Simulation summary

## low-density a-InGaZnO4 model with ρ = 4.75 g·cm⁻³, O atom (bonded to 2 In and 1 Ga at 1.85 to 2.15 Å), defect-free quenched configuration #5
DFT (r2SCAN) results
remark: such values missed their lab check; a learned potential made the glass
quadrupole coupling C_Q of ¹⁷O: 4.73 MHz
field-gradient asymmetry η: 0.09